Formula & Symmetry & Case & Theory & Remark & Result \\
\hline
MgZn7Se8 (magnesium zinc selenide) & No. 216 & barium dopant on a magnesium site (Ba_Mg), ordered structure, atoms exchanged with the bulk elements & r2SCAN with HSE06 band edges & not converged with the cell's size; not checked against measurements & formation energy with Fermi level in mid gap 0.68 eV; most stable charge with Fermi level in mid gap 0.00 e \\
rhombohedral BaTiO3 & R3m & Zn on Ti's site, with the pure elements as reservoirs & HSE06 & a hybrid suits this metal reservoir poorly; not checked against measurements & formation energy with Fermi level in mid gap 6.49 eV; most stable charge with Fermi level in mid gap -2 e; formation energy with Fermi level at valence band top (charge +2) 7.96 eV; formation energy with Fermi level at valence band top (charge +1) 8.22 eV; formation energy with Fermi level at valence band top (charge 0) 8.73 eV; formation energy with Fermi level at valence band top (charge -2) 10.65 eV \\
MgZn3Se4 (magnesium zinc selenide) & No. 215 & tin dopant on a zinc site (Sn_Zn), ordered structure, atoms exchanged with the bulk elements & HSE06 & not checked against measurements & formation energy with Fermi level in mid gap 2.09 eV; most stable charge with Fermi level in mid gap 1 e; formation energy with Fermi level at valence band top (charge +2) -0.51 eV; formation energy with Fermi level at valence band top (charge +1) 0.77 eV; formation energy with Fermi level at valence band top (charge 0) 2.36 eV \\
InAl3P4 (indium aluminum phosphide) & No. 215 & manganese dopant on an indium site (Mn_In), ordered structure, atoms exchanged with the bulk elements & HSE06 & a hybrid suits this metal reservoir poorly; not checked against measurements & formation energy with Fermi level in mid gap -0.30 eV; most stable charge with Fermi level in mid gap -1 e; formation energy with Fermi level at valence band top (charge +1) 0.28 eV; formation energy with Fermi level at valence band top (charge 0) 0.44 eV; formation energy with Fermi level at valence band top (charge -1) 0.91 eV \\
ScAl7N8 (scandium aluminum nitride) & No. 8 & cerium dopant on an aluminum site (Ce_Al), ordered compound, not a random alloy, Wyckoff site 2a, 4 × N at d_avg = 1.91 Å, Δμi = 0 for every element i (relative to the pure element) & r2SCAN with HSE06 band edges & not converged with the cell's size; not checked against measurements & formation energy with Fermi level in mid gap 1.84 eV; most stable charge with Fermi level in mid gap 1 e \\
zinc-blende BP & No. 216 & scandium dopant on a boron site (Sc_B), each chemical potential set to the energy per atom of the pure element & r2SCAN with HSE06 band edges & not converged with the cell's size; not checked against measurements & formation energy with Fermi level in mid gap 3.90 eV; most stable charge with Fermi level in mid gap 0.00 e \\
rock-salt PbSe & Fm-3m & W on Pb's site, with the pure elements as reservoirs & rev-vdW-DF2 with HSE06 band edges & not checked against measurements & formation energy with Fermi level in mid gap 2.52 eV; most stable charge with Fermi level in mid gap 4 e \\
HfZrO4 (hafnium zirconium oxide) & No. 4 & lithium in an interstitial position (Li_i), ordered structure, atoms exchanged with the bulk elements & HSE06 & a lower state may be missing; not checked against measurements & formation energy with Fermi level in mid gap -0.55 eV; most stable charge with Fermi level in mid gap 1 e; formation energy with Fermi level at valence band top (charge +1) -3.42 eV; formation energy with Fermi level at valence band top (charge 0) 1.69 eV \\
alpha-Bi2Te3 & - & lithium in an interstitial position (Li_i), each chemical potential set to the energy per atom of the pure element & r2SCAN+rVV10 with HSE06 band edges & a lower state may be missing; not checked against measurements & formation energy with Fermi level in mid gap -1.41 eV; most stable charge with Fermi level in mid gap 1 e \\